Relaxed structures from a DFT study of the Al vacancy at the perfect basal screw dislocation in AlN (P63mc)

They can include metastable forms and reference structures, such as a clean host or a free molecule. Learned potentials proposed many of the starting structures, and made any amorphous part.

The defect in the dipole's cell (Al287N288, charge +3), relaxed in r2SCAN:
575
Lattice="16.2484 -14.9327 1.5532 16.1962 14.9327 -1.5536 0 0 12.4276" pbc="T T T"
N 22.728 7.195 -0.708
Al 10.133 7.771 -0.597
Al 20.926 7.775 -0.486
N 20.937 9.666 -0.466
Al 11.934 10.244 -0.457
Al 11.949 5.288 -0.38
N 11.928 7.182 -0.436
N 17.339 7.169 -0.36
Al 15.54 7.765 -0.356
N 15.538 9.659 -0.366
Al 17.33 10.254 -0.363
N 15.562 4.681 -0.258
N 20.956 4.711 -0.347
Al 17.351 5.274 -0.263
N 17.324 12.149 -0.301
Al 15.531 12.738 -0.281
N 11.931 2.192 -0.145
Al 15.563 2.786 -0.089
Al 20.981 2.838 -0.116
N 17.377 2.195 -0.041
N 15.572 -0.292 0.15
Al 17.362 0.294 0.15
N 25.644 2.057 0.108
Al 29.081 2.79 0.105
Al 11.961 0.294 0.176
N 3.776 2.201 0.168
N 17.353 -2.776 0.321
Al 15.56 -2.193 0.284
N 21.011 -0.252 0.264
N 11.958 -2.783 0.362
Al 20.971 -2.175 0.43
N 10.194 -0.295 0.358
Al 22.795 0.392 0.418
Al 10.172 -2.188 0.503
Al 7.432 2.793 0.495
Al 25.507 5.318 0.499
N 10.161 -5.25 0.6
N 7.445 4.685 0.576
Al 22.764 -4.66 0.654
N 22.764 -2.74 0.653
Al 23.647 7.786 0.825
N 26.38 -5.257 0.934
Al 6.53 -4.665 0.909
N 6.519 -2.769 0.947
N 23.67 4.943 0.882
Al 9.225 5.278 0.949
N 9.215 7.175 0.938
Al 26.389 -2.205 1.031
N 20.034 7.17 1.097
Al 12.84 7.769 1.123
N 12.839 9.663 1.104
Al 20.022 10.262 1.103
N 28.173 -2.79 1.179
Al 4.725 -2.195 1.158
N 26.383 -0.299 1.155
N 9.179 2.18 1.237
N 12.854 4.688 1.2
Al 20.044 5.281 1.219
N 14.634 7.175 1.196
Al 18.231 7.768 1.182
N 18.235 9.661 1.182
Al 14.634 10.25 1.185
Al 6.473 0.326 1.29
Al 28.171 0.288 1.344
N 18.27 4.673 1.308
Al 14.646 5.281 1.269
N 14.627 12.147 1.256
Al 18.223 12.742 1.259
N 4.717 -0.3 1.359
N 31.774 -0.297 1.407
Al 1.117 0.3 1.438
Al 12.851 2.796 1.39
N 14.633 2.192 1.464
Al 18.283 2.777 1.498
N 14.661 -12.741 1.628
N 20.168 2.198 1.559
N 28.138 2.195 1.629
Al 18.242 -12.134 1.675
N 12.873 -0.297 1.742
N 18.282 -0.286 1.728
Al 14.656 0.294 1.681
Al 26.369 2.836 1.73
N 18.258 -10.236 1.821
Al 14.673 -9.649 1.816
N 14.656 -2.784 1.848
Al 20.079 0.285 1.792
Al 4.678 2.81 1.764
N 12.877 -10.246 1.856
Al 20.048 -9.638 1.918
N 14.655 -7.754 1.896
Al 18.253 -7.163 1.927
N 18.259 -5.266 1.929
Al 14.66 -4.679 1.914
Al 12.868 -2.192 1.888
Al 18.257 -2.196 1.867
Al 9.211 0.269 1.911
N 6.439 2.179 1.92
N 20.05 -7.744 2.018
Al 12.868 -7.157 1.956
N 12.862 -5.265 1.985
Al 20.052 -4.681 2.011
N 20.051 -2.779 1.968
N 26.384 4.703 2.011
N 9.251 -7.728 2.119
N 9.233 -2.76 2.097
N 23.641 -0.145 2.15
Al 6.505 5.274 2.118
Al 23.67 -7.165 2.242
N 23.675 -5.258 2.225
Al 9.246 -4.66 2.171
Al 23.655 -2.144 2.224
N 7.455 -5.254 2.436
N 22.728 7.199 2.414
Al 25.463 -4.666 2.47
N 25.439 -2.744 2.55
Al 7.445 -2.183 2.49
N 10.158 4.682 2.549
Al 22.71 5.325 2.501
Al 10.134 7.767 2.504
Al 20.923 7.79 2.621
N 20.938 9.674 2.64
Al 11.932 10.249 2.647
N 3.82 -2.78 2.713
N 7.496 -0.286 2.704
Al 25.442 0.307 2.71
Al 11.948 5.286 2.724
N 11.929 7.18 2.668
N 17.329 7.173 2.741
Al 15.533 7.768 2.747
N 15.536 9.662 2.737
Al 17.328 10.256 2.741
Al 29.084 -2.197 2.757
Al 10.167 2.803 2.779
N 15.543 4.684 2.841
N 20.98 4.652 2.803
Al 17.329 5.281 2.834
N 17.323 12.15 2.804
Al 15.53 12.738 2.823
N 29.076 -0.296 2.889
N 2.023 -0.294 2.967
Al 3.802 0.311 2.96
Al 30.868 0.293 2.973
N 11.932 2.192 2.957
N 17.312 2.187 3.03
Al 15.525 2.788 2.998
N 17.344 -12.735 3.204
Al 15.559 -12.142 3.201
Al 17.34 0.286 3.25
Al 20.865 2.772 3.221
Al 29.061 2.791 3.213
N 15.555 -0.3 3.251
Al 11.961 0.292 3.28
N 3.776 2.202 3.275
N 25.476 2.204 3.253
N 15.563 -10.244 3.356
Al 11.991 -9.639 3.435
Al 17.356 -9.648 3.382
N 17.347 -2.79 3.418
Al 15.555 -2.198 3.389
N 20.922 -0.335 3.411
N 20.96 -10.226 3.471
N 17.35 -7.754 3.468
N 11.955 -7.746 3.515
Al 15.557 -7.165 3.454
N 15.555 -5.271 3.468
Al 11.964 -4.675 3.547
Al 17.35 -4.686 3.473
N 11.959 -2.783 3.467
Al 20.925 -2.232 3.547
N 10.194 -0.296 3.464
Al 20.958 -7.166 3.591
N 20.963 -5.264 3.583
Al 10.173 -2.189 3.61
Al 7.433 2.793 3.602
Al 25.511 5.344 3.621
Al 10.173 -7.133 3.663
N 10.162 -5.246 3.707
Al 22.699 0.157 3.748
N 7.444 4.685 3.682
N 22.755 -7.759 3.768
Al 22.754 -4.676 3.753
N 22.74 -2.76 3.755
Al 23.965 2.944 3.887
Al 23.652 7.785 3.949
N 26.383 -5.265 4.03
Al 6.532 -4.661 4.018
N 23.716 4.735 3.971
N 9.217 7.174 4.044
N 6.52 -2.766 4.055
Al 26.384 -2.187 4.147
Al 9.226 5.276 4.056
N 20.02 7.18 4.19
Al 12.839 7.767 4.228
N 12.838 9.661 4.207
Al 20.021 10.261 4.212
N 28.172 -2.784 4.284
Al 4.726 -2.194 4.266
N 26.381 -0.284 4.27
N 22.501 1.992 4.264
N 9.181 2.18 4.343
N 12.849 4.686 4.307
Al 19.998 5.302 4.32
N 14.633 7.177 4.303
Al 18.219 7.774 4.286
N 18.231 9.664 4.287
Al 14.634 10.25 4.291
Al 6.474 0.326 4.397
N 18.218 4.691 4.404
Al 14.64 5.283 4.376
N 14.631 12.145 4.362
Al 18.223 12.741 4.365
N 4.718 -0.299 4.466
N 31.773 -0.296 4.509
Al 1.117 0.301 4.544
Al 28.172 0.278 4.46
Al 12.843 2.795 4.498
N 14.624 2.193 4.573
N 19.834 2.156 4.644
Al 18.115 2.795 4.595
N 14.646 -12.739 4.731
Al 18.241 -12.134 4.782
N 12.866 -0.298 4.849
N 18.203 -0.327 4.843
Al 14.648 0.291 4.787
N 28.162 2.182 4.757
N 18.257 -10.236 4.929
Al 14.668 -9.652 4.925
Al 19.969 0.262 4.902
Al 4.679 2.81 4.87
Al 26.427 2.794 4.906
N 12.868 -10.247 4.967
Al 20.047 -9.64 5.025
N 14.653 -7.757 5.004
Al 18.247 -7.17 5.034
N 18.245 -5.276 5.038
Al 14.658 -4.683 5.022
N 14.653 -2.789 4.955
Al 12.866 -2.193 4.996
Al 18.228 -2.221 4.98
Al 9.213 0.269 5.018
N 6.44 2.179 5.027
N 20.047 -7.747 5.125
Al 12.866 -7.159 5.066
N 12.859 -5.268 5.093
Al 20.04 -4.706 5.124
N 20.022 -2.814 5.089
N 26.382 4.68 5.134
N 9.255 -7.721 5.23
N 9.234 -2.763 5.205
Al 6.505 5.272 5.226
Al 23.669 -7.17 5.347
N 23.675 -5.262 5.33
Al 9.248 -4.664 5.282
N 23.713 -0.398 5.263
Al 23.683 -2.273 5.352
N 7.454 -5.256 5.546
N 22.724 7.156 5.512
Al 25.48 -4.699 5.579
Al 7.446 -2.182 5.598
Al 22.705 5.266 5.587
Al 10.137 7.755 5.616
N 25.475 -2.802 5.664
N 10.158 4.681 5.658
Al 20.928 7.774 5.724
N 20.938 9.664 5.744
N 3.82 -2.781 5.82
N 7.496 -0.286 5.811
Al 25.425 0.243 5.845
Al 11.949 5.283 5.834
N 11.933 7.176 5.776
N 15.535 9.662 5.844
Al 11.937 10.239 5.756
Al 17.327 10.255 5.85
Al 29.089 -2.203 5.864
N 22.414 2.027 5.873
Al 10.165 2.802 5.888
N 20.917 4.677 5.858
Al 17.316 5.291 5.949
N 17.327 7.181 5.852
Al 15.53 7.77 5.856
N 17.326 12.149 5.911
Al 15.534 12.736 5.93
N 29.087 -0.304 5.996
N 15.532 4.687 5.952
N 2.024 -0.294 6.072
Al 3.803 0.311 6.066
Al 30.874 0.29 6.08
N 11.931 2.192 6.07
Al 15.495 2.791 6.126
Al 20.729 2.798 6.115
N 17.264 2.185 6.174
N 17.342 -12.734 6.309
Al 15.555 -12.143 6.306
Al 29.076 2.79 6.328
N 15.53 -0.306 6.367
Al 11.96 0.292 6.389
Al 17.308 0.283 6.366
N 3.778 2.201 6.381
N 25.332 2.188 6.375
N 15.561 -10.246 6.463
Al 17.355 -9.65 6.49
N 17.334 -2.798 6.539
Al 15.544 -2.202 6.501
N 20.893 -0.369 6.493
N 20.96 -10.226 6.579
Al 11.985 -9.642 6.553
N 17.348 -7.756 6.579
N 11.953 -7.75 6.625
Al 15.555 -7.167 6.562
N 15.55 -5.274 6.577
Al 17.345 -4.692 6.586
N 11.958 -2.786 6.575
N 10.193 -0.297 6.572
Al 20.954 -7.175 6.701
N 20.955 -5.278 6.696
Al 11.962 -4.678 6.656
Al 20.921 -2.259 6.652
Al 10.172 -2.189 6.718
Al 22.663 0.163 6.661
Al 7.433 2.793 6.711
Al 25.447 5.281 6.741
Al 10.168 -7.145 6.782
N 10.161 -5.254 6.82
N 7.444 4.685 6.791
N 22.755 -7.761 6.876
Al 22.749 -4.707 6.871
N 22.728 -2.81 6.874
Al 23.641 7.772 7.043
N 26.39 -5.282 7.146
Al 6.529 -4.661 7.125
Al 23.633 2.769 7.128
N 23.651 4.651 7.096
N 6.519 -2.767 7.162
Al 9.227 5.273 7.167
N 9.22 7.169 7.156
Al 26.4 -2.21 7.252
N 20.023 7.182 7.297
Al 12.841 7.763 7.338
N 12.842 9.655 7.317
Al 20.023 10.255 7.317
N 28.184 -2.798 7.393
Al 4.725 -2.194 7.374
N 26.409 -0.306 7.373
N 12.849 4.687 7.419
Al 20.007 5.3 7.418
N 14.635 7.176 7.414
Al 18.224 7.775 7.395
N 18.231 9.665 7.395
Al 14.637 10.247 7.399
Al 6.474 0.326 7.505
N 9.18 2.181 7.453
N 18.227 4.686 7.506
Al 14.64 5.283 7.491
N 14.637 12.142 7.469
Al 18.224 12.739 7.473
N 4.717 -0.299 7.573
N 31.781 -0.299 7.614
Al 1.122 0.299 7.65
Al 28.183 0.279 7.561
Al 12.839 2.796 7.616
N 14.617 2.193 7.701
N 19.936 2.174 7.704
Al 18.167 2.788 7.697
N 14.655 -12.742 7.842
N 28.134 2.188 7.847
Al 18.244 -12.135 7.887
N 18.217 -0.313 7.944
Al 14.642 0.291 7.904
N 18.258 -10.237 8.036
Al 14.67 -9.65 8.033
N 12.862 -0.3 7.961
Al 19.99 0.275 7.985
Al 4.679 2.809 7.978
Al 26.366 2.8 7.979
N 12.874 -10.248 8.077
Al 20.048 -9.641 8.135
N 14.654 -7.756 8.114
Al 18.249 -7.168 8.144
N 18.247 -5.274 8.149
Al 14.657 -4.683 8.132
N 14.65 -2.788 8.07
Al 12.863 -2.195 8.106
Al 18.233 -2.212 8.086
Al 9.213 0.27 8.125
N 6.439 2.178 8.135
N 20.047 -7.749 8.238
Al 12.866 -7.16 8.174
N 12.859 -5.269 8.202
Al 20.042 -4.7 8.238
N 20.025 -2.805 8.209
N 26.372 4.682 8.241
N 9.236 -7.758 8.336
N 9.232 -2.764 8.312
N 23.716 -0.342 8.26
Al 6.505 5.273 8.335
N 23.678 -5.275 8.443
Al 9.243 -4.665 8.388
Al 23.68 -2.24 8.427
Al 23.672 -7.177 8.459
N 7.451 -5.264 8.648
N 22.73 7.165 8.618
Al 25.476 -4.7 8.683
Al 7.446 -2.182 8.705
Al 22.723 5.271 8.681
Al 10.137 7.762 8.726
N 25.467 -2.799 8.762
N 10.159 4.682 8.768
Al 20.933 7.771 8.831
N 3.821 -2.785 8.926
N 7.497 -0.286 8.918
Al 25.456 0.252 8.925
N 22.652 2.15 8.885
Al 11.95 5.285 8.945
N 11.932 7.178 8.886
N 20.939 9.664 8.852
Al 11.941 10.236 8.864
Al 29.097 -2.207 8.968
Al 10.165 2.803 8.999
N 20.939 4.696 8.961
N 17.332 7.175 8.96
Al 15.535 7.767 8.966
N 15.537 9.66 8.954
Al 17.328 10.255 8.958
N 17.325 12.149 9.02
Al 15.533 12.736 9.04
N 29.102 -0.307 9.094
N 15.546 4.683 9.061
Al 17.331 5.283 9.056
N 2.024 -0.296 9.181
Al 3.803 0.31 9.175
Al 30.885 0.29 9.182
N 11.93 2.193 9.184
Al 15.53 2.788 9.236
Al 20.904 2.799 9.155
N 17.32 2.189 9.285
N 17.351 -12.736 9.415
Al 15.569 -12.141 9.409
Al 29.09 2.792 9.406
N 15.55 -0.299 9.475
Al 11.959 0.293 9.5
Al 17.334 0.289 9.475
N 3.778 2.2 9.489
N 25.419 2.183 9.517
N 15.567 -10.244 9.569
Al 17.358 -9.647 9.598
Al 15.551 -2.197 9.609
N 20.942 -0.309 9.572
Al 22.701 0.296 9.649
N 20.96 -10.227 9.687
Al 11.973 -9.643 9.652
N 17.351 -7.752 9.688
N 11.949 -7.75 9.729
Al 15.558 -7.164 9.67
N 15.555 -5.269 9.686
Al 17.35 -4.682 9.695
N 11.956 -2.787 9.685
N 17.344 -2.785 9.65
Al 20.948 -2.214 9.748
N 10.193 -0.296 9.681
Al 20.958 -7.167 9.81
N 20.964 -5.266 9.805
Al 11.959 -4.68 9.762
Al 10.171 -2.189 9.825
Al 7.432 2.792 9.818
Al 25.462 5.298 9.844
Al 10.16 -7.154 9.875
N 10.158 -5.259 9.922
N 7.445 4.684 9.898
N 22.755 -7.761 9.987
Al 22.757 -4.686 9.974
N 22.746 -2.779 9.968
Al 23.649 7.782 10.14
Al 6.53 -4.665 10.229
Al 23.729 2.824 10.235
N 23.679 4.699 10.21
N 26.388 -5.272 10.256
N 6.52 -2.769 10.268
Al 26.407 -2.224 10.341
Al 9.225 5.278 10.273
N 9.217 7.175 10.263
N 26.434 -0.333 10.446
N 20.028 7.178 10.408
Al 12.843 7.765 10.447
N 12.841 9.658 10.428
Al 20.023 10.255 10.423
N 28.191 -2.802 10.498
Al 4.725 -2.197 10.48
N 12.857 4.688 10.527
Al 20.022 5.291 10.516
N 14.638 7.173 10.522
Al 18.229 7.77 10.502
N 18.233 9.662 10.503
Al 14.637 10.247 10.508
Al 6.473 0.325 10.612
N 9.178 2.18 10.56
N 18.25 4.681 10.616
Al 14.651 5.279 10.599
N 14.632 12.144 10.579
Al 18.224 12.74 10.581
N 4.717 -0.301 10.68
N 31.776 -0.298 10.726
Al 28.204 0.271 10.655
Al 12.854 2.796 10.722
Al 1.119 0.299 10.759
N 14.641 2.195 10.807
N 20.067 2.199 10.805
Al 18.25 2.786 10.798
N 14.667 -12.741 10.937
N 28.212 2.175 10.939
Al 18.244 -12.135 10.996
N 18.268 -0.293 11.048
Al 14.655 0.295 11.011
Al 26.478 2.794 11.008
N 18.26 -10.237 11.143
Al 14.671 -9.649 11.136
N 12.872 -0.296 11.067
Al 20.054 0.299 11.092
Al 4.678 2.81 11.085
N 12.874 -10.246 11.174
Al 20.049 -9.638 11.241
N 14.654 -7.754 11.219
Al 14.658 -4.679 11.238
N 14.654 -2.784 11.176
Al 12.866 -2.192 11.211
Al 18.255 -2.196 11.191
Al 9.211 0.27 11.233
N 6.439 2.178 11.242
N 20.05 -7.745 11.344
Al 12.865 -7.159 11.276
Al 18.255 -7.159 11.25
N 12.861 -5.267 11.307
N 18.261 -5.261 11.255
Al 20.055 -4.675 11.343
N 20.054 -2.768 11.311
N 26.389 4.67 11.338
N 9.246 -7.746 11.444
N 9.233 -2.762 11.418
N 23.71 -0.267 11.361
Al 6.505 5.275 11.44
Al 9.246 -4.663 11.491
Al 23.669 -2.188 11.522
Al 23.671 -7.165 11.566
N 23.677 -5.258 11.55
Al 22.712 5.306 11.742
N 7.455 -5.257 11.754
Al 25.471 -4.678 11.789
Al 7.445 -2.184 11.812
N 25.459 -2.766 11.863
N 10.159 4.682 11.872
N 3.82 -2.785 12.034
N 7.496 -0.287 12.025
Al 25.477 0.215 11.966
N 22.789 2.229 11.988
Al 29.09 -2.205 12.079
Al 10.166 2.803 12.101
N 29.085 -0.306 12.214
N 2.023 -0.296 12.289
Al 3.802 0.311 12.281
Al 30.874 0.291 12.295
N 17.346 -12.736 12.523
Al 15.561 -12.143 12.519
N 15.565 -10.245 12.675
Al 17.358 -9.646 12.702
N 20.961 -10.227 12.793
Al 11.991 -9.64 12.756
N 17.352 -7.751 12.791
N 11.953 -7.748 12.835
Al 15.56 -7.162 12.774
N 15.56 -5.267 12.79
Al 17.354 -4.676 12.798
Al 20.962 -7.16 12.914
N 20.974 -5.257 12.907
Al 11.963 -4.675 12.868
Al 10.169 -7.139 12.974
N 22.756 -7.759 13.091
